{"formula": "Ir", "sg": "#225", "case": "Pt randomly substituted for Ir, c = 5.8/100 per lattice site", "xc": "GGA-PBEsol", "shortest distance from Pt to the nearest Pt [Å]": 2.73, "shortest distance from Pt to the nearest Ir [Å]": 2.70, "shortest distance from Ir to the nearest Ir [Å]": 2.66}